| formula | space group | system | method | remark | result |
|---|---|---|---|---|---|
| ZrPd2O6 | No. 162 | - | r2SCAN | - | lattice constant a 5.092 Å; lattice constant c 4.531 Å |
| NbSiSb | No. 129 | - | PET-OMat-S (machine-learned potential) | - | volume 18.6 Å³/atom |
| Ba2Lu2O5 | No. 123 | - | HSE06 | - | computed widest gap near the Fermi level 3.454 eV; computed gap between filled and empty levels 3.454 eV |
| Pd2In3 | No. 164 | Mo_In (11-fold site), 1-in-18 replacement | r2SCAN | doubtful | substitution energy 2.60 eV |
| (110)-oriented TaPd surface | No. 123 | film 7.9 angstroms in thickness | AM05 | - | work function 3.97 eV |
| BaNbP2O8 | No. 12 | S_O (site 2 of 3), 1-in-24 replacement | PBEsol | - | substitution energy 2.82 eV |
| V3Mn2Fe | P4/mmm | - | r2SCAN | doubtful | formation energy -0.19 eV/atom |
| Y5CuIn4 | P4/mmm | - | PBEsol | - | elastic constant C33 88.95 GPa; elastic constant C44 49.58 GPa; Poisson's ratio (Hill average) 0.287; longitudinal speed of sound in a polycrystal 4.096 km/s; transverse speed of sound in a polycrystal 2.240 km/s; elastic Debye temperature 256.4 K |
| ordered InP0.5As0.5 | No. 8 | neutral V_P (site 2 of 4), 32-site supercell, all Δμ = 0 relative to the elemental phases | PBEsol | - | formation energy 2.27 eV |
| TiCrAl6 | P4/mmm | neutral Cr vacancy, 32-atom cell | PBEsol | - | density of states within about 0.4 eV of the Fermi level 0.420 states/eV per atom; spin polarisation near the Fermi level 7.22 %; net spin moment of the cell 2.995 μB; largest spin moment on one atom 1.817 μB |
| FeC6Sn2N6 | No. 147 | two-dimensional structure, 2 ML | HSE06+D3 | doubtful: the cell isn't fully relaxed | computed smallest direct gap 5.027 eV |
| Mg3Zn5S5Se3 | No. 156 | neutral V_Zn (site 1 of 5), 64-site supercell, all Δμ = 0 relative to the elemental phases | PBEsol | doubtful | formation energy 3.17 eV |